Computed values

Compound; System; Method; Remark; Co 2p3/2 BE (vs. EF, one-point calibration to experiment) [eV]
pristine cobalt (0001) substrate; "surface Co atom (bonded to 9 Co, and to C of the adsorbate; level with the adsorbate-free surface's top heavy atom) beside reacted PhSH (split into C6H5S (on Co) and H (on Co)), surface coverage 1.19 nm⁻²"; r2SCAN ΔSCF on r2SCAN+rVV10 geometries; "its lab check passed, but had no case like this; its calibration, in a metal, may not carry over; other products may be lower; about the mean of a spin-split line"; 778.32